alpha-aluminium oxide (R-3c, rhombohedral), V_O, charge-neutral
functional: r²SCAN
remark: a lower structure may have been missed; this charge state may not be the stable one
aluminum–vacancy separation for the 2 closest aluminum atoms: 1.76 Å
d(vac–Al) for the 3rd–4th nearest Al atoms: 1.98 Å